| Crystal | Space group | Case | Functional | Remark | Result | lab value |
|---|---|---|---|---|---|---|
| Cs2AgAlF6 | Fm-3m | - | r²SCAN+rVV10 | - | electron effective mass 0.60 m_e | - |
| Y7Pd3 | P63mc | (30-31) face | DFT (r2SCAN) | - | surface energy 1.1 J/m2 | - |
| Li4Ta3W4Re3N16 | Amm2 | (311) face | DFT-PBEsol | may be polar | surface energy 2.3 J/m2 | - |
| rubidium cadmium chloride | Pnma | (001) face | r²SCAN+rVV10 | - | surface energy 0.3 J/m2 | - |
| Sr32RhSn16 | Im-3m | - | DFT (r2SCAN) | - | formation energy -0.7 eV/atom | - |
| CaGdPt2 | P4/mmm | (112) face | DFT (r2SCAN) | - | surface energy 1.1 J/m2 | - |
| SbP4 | C2/m | - | r²SCAN+rVV10 | - | density 3.68 g/cm³; energy above competing phases 54 meV/atom; cohesive energy 3.34 eV/atom; states at Fermi level 0.19 per eV per atom | - |
| tantalum trisulfide | P21/m | - | r²SCAN+rVV10 | - | density 6.37 g/cm³; energy above competing phases 46 meV/atom; cohesive energy 5.31 eV/atom; states at Fermi level 0.23 per eV per atom | TaS3 (monoclinic, P21/m): density 6.2 g/cm³ (X-ray diffraction) |
| Cr5Al8 | I4/m | - | DFT (r2SCAN) | - | magnetic moment 0.0 μB/atom | - |
| CuZn2InTe2Se2 | C2 | (30-1) surface | r²SCAN+rVV10 | - | surface energy 0.5 J/m2 | - |
| VNiB | Pnma | - | DFT (r2SCAN) | - | density 7.09 g/cm³; energy above competing phases 37 meV/atom; cohesive energy 5.75 eV/atom; states at Fermi level 0.19 per eV per atom | - |
| V2W2MoO14 | Pmmn | - | r²SCAN+rVV10 | - | volume 13 Å³/atom | - |
| CsCl-type RhGa | - | (211) face | DFT (r2SCAN) | - | work function 4.7 eV | - |
| B20 osmium monosilicide | - | (100) face | DFT (r2SCAN) | on (100), nearest to Os | energy of CH4's fragments side by side in r2SCAN -0.24 eV | - |
| Hf4Ta5Si6N18 | C2/m | - | DFT (r2SCAN) | - | magnetic moment 0.0 μB/atom | - |
| AcCoAl | C2/m | - | DFT (r2SCAN) | - | bulk modulus 52 GPa | - |
| Li3IrPd4Cd4In4 | Fm-3m | (110) face | r²SCAN+rVV10 | - | surface energy 1.2 J/m2 | - |
| TaS | I41md | - | r²SCAN+rVV10 | - | magnetic moment 0.0 μB/atom | - |
| MgCdTe2 | P-4m2 | - | hybrid DFT (HSE06) | - | calculated least direct gap 2.37 eV | - |
| Cu3Ge2Nb2O12 | C2/m | (100) face | r²SCAN+U | - | surface energy 1.0 J/m2 | - |
| Li2Ta5Ru3Ir3Al2Sn3 | C2 | (31-2) face | DFT (r2SCAN) | may be polar | surface energy 2.1 J/m2 | - |
| Sr2BeTiO5 | Imma | - | DFT (r2SCAN) | - | calculated band gap 2.0 eV | - |
| RbBa2PCl2 | P63/mmc | - | hybrid DFT (HSE06) | - | calculated least direct gap 2.10 eV; calculated band gap with spin-orbit coupling 2.09 eV | - |
| lead metastannate | R-3 | - | the study of doping limits (r²SCAN+rVV10, against HSE06's band edges) | - | p-type doping limit above the valence-band top 0.77 eV | - |
| Gd12Mg3Al10Si6O48 | R-3 | - | hybrid DFT (HSE06) | - | calculated band gap 5.5 eV | - |
| NiGaS2Cl | R3m | - | r²SCAN+rVV10 | - | exfoliation energy 21.1 meV/Å² | - |
| Cu3O2(O2) | P21/c | - | r²SCAN+U+rVV10 | - | density 6.12 g/cm³; energy above competing phases 99 meV/atom | - |
| Sr2AgGe3(PO4)6 | P1 | - | r²SCANh | the magnetic order is undecided | magnetic moment 0.0 μB/atom | - |
| Lu3YO6 | Ia-3 | carriers: electrons | HSE06 with spin-orbit coupling where it matters, over all directions | - | electron effective mass 0.46 m_e | - |
| NaLu2Se3 | P63/mmc | (0001) face | DFT (r2SCAN) | - | surface energy 0.5 J/m2 | - |
| LiVO3 | P21/c | - | r²SCANh | - | magnetic moment 0.0 μB/atom | - |
| ZnAl2SiAs4 | P2221 | - | hybrid DFT (HSE06) | - | calculated band gap 1.8 eV | - |